Computed values

r2SCAN+rVV10 gives a gain peak (mostly the scissor of BH2 bonded to C and Si) in the infrared difference spectrum (after less before, reacting groups only, field normal to the surface, 20 cm-1 line width) of the step BH3(g) → BH2* + H* (at the two atoms of one dimer (bare Si and bare C)) on clean, 2×1-reconstructed (001) face of silicon (2.4 nm² surface cell) (remark: the product may have lower forms) a harmonic wavenumber of 1211 cm-1.
GGA-PBEsol gives the band of the O-H stretch of hydrogen-bonded OH bonded to two Zr (4 modes per cell) on hydroxylated monoclinic ZrO2(001), with 7.5 bridging OH per nm² (1.1 nm² cell) (remark: such values missed their lab check in r2SCAN+rVV10) a harmonic wavenumber (intensity-weighted mean) of 3297 cm-1.
PBEsol at r2SCAN's lattice predicts that a defect pair of a Ge-on-Ga substitution and a Mg-on-Ga substitution in hexagonal GaN (charge 0, C1 symmetry, local vibrational mode: the highest of 4, mostly of atoms other than the defect's Mg) (remark: may lie within the host's longitudinal optical band) has a harmonic wavenumber of 733 cm-1.
r²SCAN gives a defect pair of a C-on-As substitution and a C-on-As substitution in CuAu-I ordered InGaAs2 (In and Ga in alternate (001) planes (the real alloy is mostly random), charge +2, C1 symmetry, local vibrational mode: the 2nd highest of 4 found about its light atoms) a harmonic wavenumber of 430 cm-1, a harmonic wavenumber (64-site cell, one k-point) of 427 cm-1 and a harmonic wavenumber (¹³C in place of ¹²C at both of the defect's C) of 415 cm-1.
GGA-PBEsol gives the band of the O-H stretch of weakly hydrogen-bonded OH bonded to Si (the lower in wavenumber of 2 such; 4 modes per cell) at the reacting site after the step O-MoOCl3* + NH3 → O-MoOCl2(NH2)* + HCl (earlier: MoOCl4 binds at O-H and loses Cl as HCl) on α-cristobalite SiO2(101) surface with 4.9 single silanol groups per nm² (1.6 nm² surface cell) (remark: such values missed their lab check in r2SCAN+rVV10; the product may have lower forms) a harmonic wavenumber (intensity-weighted mean) of 3495 cm-1.
PBEsol at r2SCAN's lattice gives a defect pair of an O self-interstitial and an O self-interstitial in bixbyite In2O3 (charge -2, C1 symmetry, local vibrational mode: the highest of 5, mainly a stretch of O-O) (remark: its lab check passed, but had no case like this) a harmonic wavenumber (80-site cell, one k-point) of 890 cm-1.
rev-vdW-DF2 predicts that the band of the symmetric Si-C stretch of CH3 bonded to Si (one mode per cell) at the reacting site after the step SiMe2(NMe2)2 → SiMe2(NMe2)* + NMe2* on bare monoclinic HfO2(-111) (1.3 nm² cell) (remark: such values missed their lab check in r2SCAN+rVV10; the product may have lower forms) has a harmonic wavenumber of 675 cm-1.
r²SCAN predicts that a defect pair of a Si-on-Hf substitution and an O self-interstitial in HfZrO4 (Pc, monoclinic) (polar orthorhombic phase, Hf and Zr in alternate (001) planes, charge -2, at a 3-fold site of O, C1 symmetry, local vibrational mode: the highest of 3 found about its light atoms, mainly a stretch of Si-O) (remark: its lab check passed, but had no case like this) has a harmonic wavenumber of 862 cm-1, a harmonic wavenumber (¹⁸O in place of ¹⁶O at the defect's O) of 839 cm-1 and a harmonic wavenumber (³⁰Si in place of ²⁸Si at the defect's Si) of 855 cm-1.